With PET-OMAD-S+D3(BJ) (machine-learned potential), we obtain for Sc2AlB3N6 in P-6 a wavenumber of the lowest-lying optical phonon at the Brillouin zone centre (negative if imaginary) of -220.5 1/cm.

Calculations on ScGe2SbTe5 in P3m1 with rVV10 yield a wavenumber of the lowest-lying optical phonon at the Brillouin zone centre (negative if imaginary) of 11.09 1/cm.

With PET-OMat-S (machine-learned potential), we obtain for AuMnSi in F-43m a wavenumber of the lowest-lying optical phonon at the Brillouin zone centre (negative if imaginary) of 191.9 1/cm.

With BLYP+U, we obtain for Ce2SnO6 in P-3m1 a wavenumber of the lowest-lying optical phonon at the Brillouin zone centre (negative if imaginary) of 86.02 1/cm.

With GGA-PBE, we obtain for rock-salt ScS in Fm-3m (+3% biaxial strain in the (111) plane) a wavenumber of the lowest-lying optical phonon at the Brillouin zone centre (negative if imaginary) of 283.2 1/cm.

With LDA, we obtain for HgCdSeTe in P4/mmm a wavenumber of the lowest-lying optical phonon at the Brillouin zone centre (negative if imaginary) of 22.34 1/cm.

Calculations on Ti3NbN4 in Pm-3m with SevenNet-l3i5 (machine-learned potential) yield a wavenumber of the lowest-lying optical phonon at the Brillouin zone centre (negative if imaginary) of 162.5 1/cm.

With rigid-ion Morse (force field), we obtain for Cu2O in Pn-3m ((001) biaxial strain, ε = +1.5%) a wavenumber of the lowest-lying optical phonon at the Brillouin zone centre (negative if imaginary) of -50.26 1/cm.

With PET-OMAD-S (machine-learned potential), we obtain for Ge3Si3N8 in C2 a wavenumber of the lowest-lying optical phonon at the Brillouin zone centre (negative if imaginary) of 176.8 1/cm.

With PET-OMAD-S (machine-learned potential), we obtain for hexagonal GaN a wavenumber of the lowest-lying optical phonon at the Brillouin zone centre (negative if imaginary) of 132.5 1/cm.

With GGA-PBEsol, we obtain for CuS in P42/mmc a wavenumber of the lowest-lying optical phonon at the Brillouin zone centre (negative if imaginary) of 128.3 1/cm.

Calculations on tetragonal MgF2 ((001) biaxial strain, ε = -2.4%) with r2SCAN+D3(BJ) yield a wavenumber of the lowest-lying optical phonon at the Brillouin zone centre (negative if imaginary) of 49.00 1/cm, an average ε_∞ of 1.965, a n_∞ (orientational average) of 1.402 and a birefringence (n_e − n_o) of 0.018. In experiments on unstrained MgF2 (P42/mnm), the size of the birefringence is 0.012 (single crystal, green light, optically positive). In experiments on unstrained MgF2 (rutile, P42/mnm), the electronic permittivity is 1.9 and the refractive index is 1.378.

Calculations on zhangpeishanite (BaFCl) with GGA-PBE yield a wavenumber of the lowest-lying optical phonon at the Brillouin zone centre (negative if imaginary) of 75.84 1/cm, an average ε_∞ of 2.918, a n_∞ (orientational average) of 1.708 and a birefringence (n_e − n_o) of -0.011. As measured, it has a refractive index of 1.64 (tetragonal, at 589 nm).

Calculations on Al2PAs in R3m (+3% biaxial strain in the (0001) plane) with GGA-PBEsol yield a wavenumber of the lowest-lying optical phonon at the Brillouin zone centre (negative if imaginary) of 87.76 1/cm and an average ε_∞ of 9.139.

With r²SCAN, we obtain for Si2GeSn in P3m1 ((0001) biaxial strain, ε = -3%) a wavenumber of the lowest-lying optical phonon at the Brillouin zone centre (negative if imaginary) of 60.51 1/cm.

Calculations on HfMoTi2O8 in P422 with MACE-MPA-0 (machine-learned potential) yield a wavenumber of the lowest-lying optical phonon at the Brillouin zone centre (negative if imaginary) of -65.76 1/cm.